Experimentally, LaAlO3 (amorphous) has a band gap of 5.6 eV. We ran DFT (PBEsol) on cubic LaAlO3 (space group Pm-3m) and found that its calculated band gap is 3.43 eV.